DFT-PBE gives monoclinic InGaO₃ (Cm) a mean distance from the In site to its first shell of neighbours of 2.151 Å.

DFT-PBE predicts that In3AlO6 (Cm) has a mean distance from the In site to its first shell of neighbours of 2.175 Å.

DFT-r2SCAN predicts that monoclinic InScO₃ (Cm) has a mean distance from the In site to its first shell of neighbours of 2.158 Å.